* gas-phase DEA channel AlCl3(C2H4) + e⁻ → AlCl3⁻ + C2H4: r²SCAN-D4//ωB97X-D3(BJ) (remark: not checked against measurements) thermochemical threshold energy at 0 K -0.89 eV
* oxygen vacancy (V_O) close to the interface between amorphous ZrO2 and amorphous Al2O3, 0.1 Å into the amorphous Al2O3 from interface 1, total charge +1, reaction: H in the O vacancy → the vacancy + H on a nearby anion: HISS (remark: one path at one site in one model; not checked against measurements) forward barrier 2.30 eV, reverse barrier 0.17 eV, reaction energy (final less initial state) 2.13 eV
* a-Ga-Zn-O (cation ratio Ga:Zn = 1:5), O atom (neighbours Ga at 1.91 Å (which has 4 O), Zn at 1.97 Å (4 O), Zn at 2.03 Å (4 O), Zn at 2.03 Å (4 O)), pristine structure from quench run 1: LAK ΔSCF on r²SCAN geometries (remark: not checked against measurements; a learned potential made the glass) core-level O 1s binding-energy shift (relative to its element's mean in the defect-free film) 0.31 eV
* zinc-blende GeSi [F-43m], substitutional W impurity at the Si site: r²SCAN with HSE06 band edges (remark: spin-orbit coupling matters here, and is left out; less sure for a partly filled d or f shell; a charge may not be stable) transition level above valence band (0/-1) 1.05 eV, transition level below conduction band (0/-1) 0.04 eV
* Mg3Pt2Al [Fd-3m], cell and coordinates from the r²SCAN meta-GGA: r²SCAN ballistic conductance per area (across the (001) plane) 0.404 ×10¹⁵ S/m², ballistic conductance per area (across the (110) plane) 0.422 ×10¹⁵ S/m², ballistic conductance per area (across the (111) plane) 0.409 ×10¹⁵ S/m²
* SnNb3S6 [P6_322], cell and coordinates from the r²SCAN meta-GGA: PBEsol + Boltzmann transport with a constant mean free path (remark: the same calculation in r2SCAN missed its lab check; so anisotropic that a polycrystal's value can lie far from the mean) ordinary weak-field Hall coefficient at 295 K (negative if electron-like) (field along a) 8.05 ×10⁻¹⁰ m³/C, ordinary weak-field Hall coefficient at 295 K (negative if electron-like) (field along c) 15.3 ×10⁻¹⁰ m³/C, ordinary weak-field Hall coefficient at 295 K (negative if electron-like) (averaged over directions) 10.5 ×10⁻¹⁰ m³/C
* Fe on Ga's site with added H near the interface of amorphous Al2O3 on amorphous InGaZnO4, 2.3 Å into the amorphous InGaZnO4 from interface 1: r²SCAN (remark: one site in one model; this method missed its lab check) O-H bond length (charge state +1) 0.990 Å, harmonic O-H stretch wavenumber (charge state +1) 3239 cm-1, anharmonic O-H stretch wavenumber (charge state +1) 2912 cm-1, harmonic O-D stretch wavenumber (charge state +1) 2358 cm-1, anharmonic O-D stretch wavenumber (charge state +1) 2187 cm-1
* Hf2Zn [I4/mmm]: optB88-vdW//rev-vdW-DF2 (remark: not checked against measurements) harmonic enthalpy of formation at 298 K -0.175 eV/atom